DFT results

r2SCAN with semicore states run on amorphous In-Ga-Zn oxide (In:Ga:Zn = 1:3:2), O atom (bonded to 2 Ga and 1 Zn at 1.83 to 1.94 Å), defect-free, quenched sample 2 (remark: such values missed their lab check; a learned potential made the glass) finished: ¹⁷O NMR quadrupolar coupling parameter C_Q = 5.04 MHz
r2SCAN + Boltzmann transport with a constant mean free path run on Zr2Ni12P7 in P-6, r2SCAN structure (remark: this method missed its lab check; the mean Hall coefficient's sign depends on the scattering that is assumed; the bands' parts of the mean Hall coefficient nearly cancel, so unequal scattering could change even its sign; so anisotropic that a polycrystal's value can lie far from the mean) finished: ordinary Hall effect (OHE) coefficient in a weak a-axis magnetic field at 295 K (negative for electrons) = 4.58 ×10⁻¹⁰ m³/C, low-field ordinary RH (295 K, H ∥ c) = -17.4 ×10⁻¹⁰ m³/C, direction-averaged ordinary low-field Hall coefficient RH at 295 K (negative for electrons) = -2.73 ×10⁻¹⁰ m³/C
PW6B95-D3(BJ)//ωB97X-D3(BJ) run on the gas-phase addition MoO2F2 + H2 → Mo(OH)2F2 (remark: not checked against measurements) finished: 298 K activation enthalpy for the singlet channel measured from the separated-reactant asymptote = 199.3 kJ mol⁻¹
r²SCAN run on hexagonal WC in P6̄m2, freestanding 1.85 nm (0001) film, 13 atomic layers, W-terminated on both sides, T = 300 K, transport along [11̄00] (remark: not checked against measurements) finished: conductance per unit width in the ballistic limit = 7.82 G₀/nm, Sharvin conductance per unit cross section GSh/A = 0.328 ×10¹⁵ S/m², (G_bal/A)/(G_bal/A)_bulk = 1.24, conductivity relative to bulk at the same constant relaxation time = 1.25
HSE06 on r2SCAN geometries (VASP) run on cubic GaAs in F4̄3m, beryllium on a gallium site at an antiphase domain boundary lying on (110), boundary with a lateral offset from the ideal structure, -1 charge state, energy at its bulk site set to zero (remark: not checked against measurements) finished: E_seg (0.9 Å from the fault midplane, coordinated by 1 Ga + 3 As) = 0.277 eV, E_site at d = 3.0 Å from the fault center (next to 4 As) = 0.008 eV, E_site at d = 5.0 Å from the fault center (next to 4 As) = -0.006 eV
ωB97X-D3(BJ) run on gaseous MoCl4(NEt2)⁺, singlet, cation of: tetrachloro(diethylamido)molybdenum (remark: the ion is at best metastable) finished: max. bond angle Cl-Mo-N = 119 deg
r2SCAN with half a core hole run on amorphous InGaZnO₄ cooled from the melt at 3 K/ps, O atom (neighbours Ga at 1.79 Å (which has 3 O), In at 2.14 Å (5 O), In at 2.25 Å (6 O); 1.99 Å from the defect) at an O vacancy (charge +2; the missing O was bonded to 1 In and 2 Ga; nearest metals Ga at 2.2 Å, In at 2.5 Å, Ga at 2.7 Å, Ga at 3.2 Å and In at 3.7 Å), 1 eV broadening, energies calibrated against the measured ZnO peak (remark: such values missed their lab check; a learned potential made the glass; includes a lasting rearrangement of the glass) finished: onset energy of the oxygen K-edge NEXAFS spectrum at the 0.25 Mb level = 531.58 eV, center of mass of the O K-edge XAS spectrum between 528 and 548 eV = 538.38 eV, location of the 1st of 3 maxima in the O K-edge absorption cross-section = 533.3 eV, O K-edge photoabsorption peak location (no. 2 of 3) = 538.0 eV, position of the 3rd of 3 oxygen K-edge X-ray absorption peaks = 544.5 eV
ωB97M-V//r2SCAN+rVV10 run on (110) ZnF₂, reaction ZnBr* + F* + SiBr4(g) → ZnBr2* + SiFBr3(g) at a top Zn atom (originally bonded to 5 F), periodic surface cell, 1.65 nm² in area (remark: not checked against measurements) finished: ΔE of ligand uptake = -0.86 eV
rev-vdW-DF2 run on solid Ta(NtBu)(NMe2)3, molecular crystal, space group R-3, 2 formula units per primitive cell, hypothetical packing copied from the Nb analogue, an ordered model of a disordered crystal (remark: this method missed its lab check on differences between like compounds) finished: Δ_subE_ZPE = -3.5 kJ mol⁻¹
rev-vdW-DF2 on r2SCAN+rVV10 geometries run on amorphous As2Se3, reaction As-Se + H2O → As-OH + H-Se of one molecule with one As-Se bond, at one 2.43 Å bond picked as typical, with the attacked As bonded to 3 Se, and the leaving Se to 2 As at an angle of 98° to the bond (remark: the same calculation in r2SCAN+rVV10 missed its lab check on reaction energies; a learned potential made the glass) finished: energy of reaction from the separated gas molecule and glass, negative when energetically favored = 0.79 eV
r²SCAN run on orthorhombic HfO₂ in Pca2₁, F dopant on an O site complexed with a N dopant on an O site, charge +2, at a 3-fold site of O, C1 symmetry, atom: the defect's N, with 1 O and 3 Hf as neighbours finished: largest principal self-force constant with all other atoms frozen = 25.1 eV/Å², self-force constant along the middle principal axis with the rest of the lattice frozen = 13.7 eV/Å², self-force constant along the softest principal axis with the rest of the lattice frozen = 9.64 eV/Å²
PBEsol ΔSCF on r2SCAN geometries run on Ru(0001)–amorphous SiO₂–Ru(0001) junction with O added at an areal density of 1.1 nm⁻², Ru atom (bonded to 1 F at 2.42 Å and 9 Ru at 2.57 to 2.77 Å; bonded to the added F; in the electrode's outer plane) at F on O's site (2.4 Å into the amorphous SiO2 from the electrode's outer plane) in a stack (remark: atoms' shifts narrowly missed their lab check; one small model of the interface) finished: Ru 3d core-level shift relative to the free RuO₄ molecule (solid BE from EF, molecular BE from E_vac) = -14.97 eV, ΔEB(Ru 3d) relative to the electrode-interior average without the defect = -0.38 eV, ΔE_init(Ru 3d) relative to the mean binding energy inside the electrode of the defect-free cell = -0.26 eV, Ru 3d final-state shift vs. the mean peak position in the electrode interior in the absence of the defect = -0.12 eV
r²SCAN run on Ti adatom on the Si/Ti-terminated (001) surface of FeB-type TiSi, ideal bulk truncation, energetically most favorable termination (remark: not checked against measurements; its lowest form is Ti on Si's site plus Si adatom; may include the magnetism of the slab's underside; uses lower magnetic states in which it wasn't relaxed; this ideal face wouldn't be stable in equilibrium) finished: E_f^eff at 300 °C (relative to stoichiometric bulk) = 1.50 eV
r2SCAN+SOC run on α-MoSi₂ in I4/mmm (remark: not checked against measurements) finished: λ = 0.0885, electron–phonon transport coupling parameter λtr for current along a = 0.0866, transport electron-phonon coupling strength λtr for current along c = 0.0828, Allen-Dynes logarithmic average phonon frequency = 31.4 meV
transition-state theory on optB88-vdW//r2SCAN+rVV10 run on amorphous Al₂O₃ surface with an OH density of 7.2 nm⁻², 1,2,4-triazole adsorbed, 1.11 nm² of surface per supercell (remark: not checked against measurements; includes a surface proton's move; one patch of a glass that a learned potential made; the slab has a lower form) finished: Ea(molecular desorption, 250 °C) in the Arrhenius rate law = 1.45 eV, common logarithm of k_des in s⁻¹ for the molecularly adsorbed species leaving intact at 150 °C = 0.6, common logarithm of k_des in s⁻¹ for the molecularly adsorbed species leaving intact at 250 °C = 4.0, common logarithm of k_des in s⁻¹ for the molecularly adsorbed species leaving intact at 350 °C = 6.2, common logarithm of k_des in s⁻¹ for the molecularly adsorbed species leaving intact at 450 °C = 7.8
rev-vdW-DF2 run on a single Pt adatom on TiN(111), with a full layer of O in the places of the next N (remark: the same calculation in r2SCAN+rVV10 missed its lab check on barriers; the adatom is metastable, as it's lower once it enters or rearranges the surface; an idealized termination) finished: ΔE_hop, easy direction = 0.271 eV